Within r2SCAN with HSE06 band edges, a silicon dopant on a nitrogen site (Si$_\text{N}$) in pyrite-type GeN$_{2}$ [#205] is found to have a ZPL (e⁻ capture at q = 0) of 2.77 eV, a lattice relaxation energy for electron capture by the 0 charge state of 0.34 eV, an avg. phonon energy (e⁻ capture at q = 0) of 79 meV, a Huang–Rhys factor (lower bound) for electron capture in the 0 charge state of 4.3, a classical electron capture barrier ΔE$_{b}$ (initial charge 0) of 4.39 eV and a luminescence band maximum for radiative capture of an electron by the defect with charge 0 of 2.43 eV.

A nitrogen dopant on a tellurium site (N$_\text{Te}$) in MgCu$_{2}$SiTeSe$_{3}$ [#8] (in the growth that favours it most) was studied in r2SCAN with HSE06 band edges, where its formation energy (E$_{F}$ = E$_{g}$/2) equals 2.38 eV.

The (010) surface of CuGaTeSe [Cc] (ending in Cu over GaTeSe, from the bulk band edges) was studied in r2SCAN+rVV10, where its ionization potential equals 4.92 eV.

The (10-10) surface of Nd3BeCrS7 [P63] (ending in Nd over S, S and BeS, from the bulk band edges) was studied in DFT-r2SCAN (remark: 4f levels left out), where its ionization potential equals 2.75 eV.

A vacant arsenic site (Vac$_\text{As}$) in K$_{3}$BAs$_{2}$ [#15] was studied in r2SCAN+rVV10 with HSE06 band edges (remark: further charges may be stable), where its number of unpaired electrons per defect of charge +1 equals 0.00 and its number of unpaired electrons per defect of charge 0 equals 1.

Within DFT-r2SCAN, C on O's site next to In on Hf's site in monoclinic HfO2 [P21/c] is found to have a lowest energy found relative to the nearest-neighbour configuration for defects 4.6 Å apart in charge state -3 of 0.10 eV and a lowest energy found relative to the nearest-neighbour configuration for defects 4.92 Å apart in charge state -3 of 0.08 eV.

The (101) surface of LaScSi [I4/mmm] (ending in Sc over La) was studied in DFT-r2SCAN, where its workfunction equals 2.87 eV.

Within DFT-r2SCAN, a Heusler CrRu$_{2}$Ge(1 1 1) slab (Ge termination above Ru and, on the other side, Ru termination above Cr) is found to have a mean E$_{surf}$ of 2.93 J m⁻² and a mean surface stress (f$_{xx}$ + f$_{yy}$)/2 (tension positive) of 1.8 N/m.

A cadmium antisite on the potassium site (Cd$_\text{K}$) in potassium cadmium oxide (K$_{2}$CdO$_{2}$) [#60] (in the growth that favours it most) was studied in r2SCAN with HSE06 band edges (remark: further charges may be stable), where its formation energy (E$_{F}$ = E$_{g}$/2) equals -0.14 eV.

Within DFT-HSE06, a random alloy of (Ga$_{0.625}$Sc$_{0.375}$)$_{2}$O$_{3}$ [#12] is found to have a calculated energy gap including spin-orbit interaction of 4.83 eV and a calculated lowest direct bandgap of 5.04 eV.

Within r2SCAN+rVV10, a random alloy of HgMgTe (Hg content 74.3%) [#216] is found to have a formation energy from the elements of -0.38 eV atom⁻¹.

Within DFT-r2SCAN, a cubic Laves phase Rh$_{2}$Gd(3 1 1) slab (Gd termination above 3 Rh) is found to have a workfunction of 3.63 eV.

Within r2SCAN+rVV10, a C$_{16}$H$_{36}$Ag$_{2}$N$_{4}$O$_{5}$(2 0 -1) slab [#5] (H termination above H and CH$_{5}$N, from the bulk band edges) is found to have an electron affinity (EA) of 0.50 eV.

The (001) surface of EuRh2P2 [I4/mmm] (ending in half a plane of Eu over P) was studied in DFT-r2SCAN, where its magnetization integrated within the sphere around each topmost Eu atom equals 6.85 μB.

The (001) face of double perovskite strontium ferromolybdate [I4/m, #87] (Sr2O2 termination above FeMoO4 and, on the other side, FeMoO4 termination above Sr2O2) was studied in DFT-r2SCAN, where its mean E$_{surf}$ equals 1.22 J m⁻² and its mean surface stress (f$_{xx}$ + f$_{yy}$)/2 (tension positive) equals 1.8 N/m.

The (0001) surface of Sc4PdPt2 [R-3m] (ending in Sc over Pt) was studied in DFT-r2SCAN, where its change in distance of the outermost Sc atoms from the slab midplane on relaxation equals -0.07 Å.

Within DFT-r2SCAN, a random alloy of CuIn0.75B0.25S2 [I-42d] is found to have a formation energy from the elements of -0.54 eV atom⁻¹.

Within r2SCAN+U+rVV10, FeRe2O8 [C2/m] is found to have a magnitude of the Fe spin magnetic moment with spin-orbit coupling of 3.47 μB and a total spin moment M$_{spin}$ with spin–orbit coupling (SOC) of 4.00 μB per formula unit.

The (0 0 1) facet of strontium nickel germanide (SrNiGe) [#62] (Sr termination above Ge) was studied in DFT-r2SCAN, where its change in distance of the outermost Sr atoms from the slab midplane on relaxation equals -0.08 Å.

an AgSrAsO$_{4}$(0 1 0) slab [#63] (half a layer of O termination above Ag, from the bulk band edges) was studied in DFT-r2SCAN, where its ionization potential equals 6.69 eV.

A self-trapped hole in AgInS$_{2}$O$_{8}$ [#12] was studied in DFT-r2SCAN, where its self-trapping energy equals 0.89 eV, its trap level above the valence band edge equals 1.85 eV, its structural distortion energy ΔE$_{dist}$ equals 0.96 eV and its activation energy for hopping equals 0.31 eV.

Within DFT-r2SCAN, the (10-10) facet of Mn-Fe-Ga compound MnFe$_{6}$Ga [#187] (FeGa termination above 2 Fe and, on the other side, MnFe termination above 2 Fe) is found to have a mean E$_{surf}$ of 1.83 J m⁻² and a mean surface stress (f$_{xx}$ + f$_{yy}$)/2 (tension positive) of 1.4 N/m.

an Ag$_{3}$InP$_{2}$O$_{8}$(1 1 0) slab [#12] (AgO (out of AgPO) termination above P (out of AgPO) and 2 O, from the bulk band edges) was studied in DFT-r2SCAN, where its ionization potential equals 6.57 eV.

The (1 1 0) facet of Mn-Fe-Al compound MnFe$_{3}$Al$_{2}$ [#65] (half a layer of Fe termination above Al, Fe and Mn) was studied in DFT-r2SCAN, where its E$_{surf}$ equals 2.20 J m⁻².